Computed values

r²SCAN predicts that HgHfS3 (space group C2/m) has an electronic permittivity of 7.98.
r²SCAN+rVV10 with independent particles and HSE06's gap, at 589 nm predicts that Br2Cl2Te (space group I-42m) has a birefringence at 589 nm, if that lies below the direct gap of 0.191 and a refractive index at 589 nm, if that lies below the direct gap of 2.36.
r²SCAN+rVV10 gives CsF2NbO2 (space group P4/mmm) a volume of 16.7 Å³ per atom.
As measured, TlSbS2 (P-1) has a smallest direct gap of 1.69 eV (300 K, reflectivity). As measured, TlSbS2 (weissbergite, P-1) has a density of 5.79 g/cm³. HSE predicts that thallium antimony sulfide (space group Cm) has a calculated least direct gap of 0.89 eV and a density of 6.05 g/cm³.
r²SCAN+rVV10 gives As3Li2Sr2Y3 (space group I4/mmm) (NM calculation) a density of 3.55 g/cm³, a cohesive energy of 3.92 eV/atom and a states at Fermi level of 0.479 per eV per atom.
r²SCAN gives barium tellurite (space group P2_1/m) a hole mass in the heaviest direction of 10.77 mₑ, a holes' distance to the next band at their edge of 0.04 eV, an electrons' least distance to the next band, among the states near their edge of 1.00 eV, a holes' least distance to the next band, among the states near their edge of 0.00 eV, a distance from the electrons' edge to the other spin's of 0.00 eV and a distance from the holes' edge to the other spin's of 0.00 eV.
r²SCAN predicts that LiMgPt3Zn (space group P4mm) has a volume of 14.1 Å³ per atom.
r²SCAN predicts that As5Sr2Y5 (space group I4/mmm) has a magnetic moment of 0.05 μB per atom.
As measured, Ga2S3 (Cc) has a band gap of 2.8 eV. r²SCAN predicts that gallium(III) sulfide (space group Cm) has a calculated least direct gap of 1.70 eV.
r²SCAN+U predicts that sodium nickel fluoride (space group Pm-3m) has a density of 3.77 g/cm³ and an energy above competing phases of 69 meV/atom.
GGA-PBEsol gives Mg3SrTl (space group P4/nmm) (wavelength: 300, thickness: 10) a least plasma energy over polarisations of 2.19 eV, a reflectance at 300 nm of 75 %, a plasmonic quality −ε1/ε2 at 300 nm of 2.39, a lightness L* of 88, a redness a* of -1 and a yellowness b* of -3.
r²SCAN gives BaNbTe3 (space group P6_3/mmc) a width of the hyperbolic range of photon energy of 0.00 eV, a chroma C* of 12, a lightness L* of 60, a redness a* of 12, a yellowness b* of 0.00 and a least plasma energy over polarisations of 2.02 eV.
r²SCAN gives Ba2O5U (space group C2/c) a density of 6.73 g/cm³, an energy above competing phases of -19 meV/atom and a cohesive energy of 6.34 eV/atom.
r²SCAN+rVV10 gives strontium azide (space group C2/m) a calculated band gap of 3.91 eV.
r²SCAN predicts that NaZn2ScS4 (space group P-3m1) has a magnetic moment of 0.00 μB per atom.
HSE predicts that Ca4GeS5 (space group I4/mmm) has a calculated band gap of 1.57 eV.
r²SCAN+rVV10 predicts that PbSeSr3 (space group P4/mmm) has a density of 4.95 g/cm³ and a cohesive energy of 3.47 eV/atom.
evGW0 predicts that BaCaO6Ti2 (space group R3) has a calculated band gap of 4.90 eV.
Boltzmann equation in r²SCAN gives LaOPZn (space group R-3m) (temperature: 300) a mean lattice thermal conductivity at 300 K by the Boltzmann equation in r2SCAN of 8.70 W/(m K).
r²SCAN gives Ba2HgSr2 (space group I4/mmm) a formation energy of -0.25 eV per atom.
DD-r²SCANH with spin-orbit coupling predicts that LaO6TaTh (space group P321) has an excess of the least direct gap over the band gap by DD-r2SCANH of 0.03 eV.
r²SCAN gives Hf2SbTi (space group I-4) (wavelength: 633, thickness: 10) a yellowness b* of 5, a chroma C* of 5, a share of sunlight that a flat surface absorbs of 46 %, a transmittance of daylight through a film 10 nm thick of 25 %, a width of the hyperbolic range of photon energy of 0.00 eV and a contrast of the reflectance between polarisations at 633 nm of 0 points.
r²SCAN+rVV10 predicts that BrINbO (space group C2) has a Fröhlich coupling α of the electrons of 1.45, a binding of the electrons' large polaron of 65.6 meV, a Fröhlich coupling α of the holes of 3.08, a binding of the holes' large polaron of 167.6 meV, a mean energy of the longitudinal polar phonons of 47 meV and a static permittivity behind the polarons of 14.3.
r²SCAN gives Ge2O5Rb2 (space group R32) a formation energy of -1.90 eV per atom.
r²SCAN with independent particles and rev-vdW-DF2's gap, where absorption reaches 1 per μm gives lithium zinc nitride (space group P6_3mc) a photon energy at which absorption reaches 1 per μm of 0.40 eV.
r²SCAN+rVV10 predicts that Ba4Hg3Pd (space group Im-3m) has a width of the clear window above the lowest plasmon of 0.00 eV, a width of the hyperbolic range of photon energy of 0.00 eV, a chroma C* of 6, a lightness L* of 74, a redness a* of -1 and a yellowness b* of -6.
optB86b-vdW predicts that tungsten ditelluride (space group P-6m2) has a volume of 28.1 Å³ per atom.
r²SCAN gives Mg6N2PSb (space group P4/mmm) a magnetic moment of 0.00 μB per atom.
r²SCAN+rVV10 predicts that K3Li2P4Th3 (space group P-3m1) has a density of 4.42 g/cm³, a cohesive energy of 4.32 eV/atom and a states at Fermi level of 0.477 per eV per atom.
r²SCAN gives HNi4ScSn (space group F-43m) a formation energy of -0.33 eV per atom.
r²SCAN gives In8LaPb2Pd6 (space group I4/mmm) a formation energy of -0.47 eV per atom.
r²SCAN gives rocksalt thorium monoantimonide a share of sunlight that a flat surface absorbs of 56 %, a plasmonic quality −ε1/ε2 at 250 nm of 0.00, a reflectance at 250 nm of 31 %, a transmittance of daylight through a film 10 nm thick of 51 %, a contrast of the reflectance between polarisations at 250 nm of 0 points and a ratio of the second-greatest to the greatest of the three principal plasma energies of 1.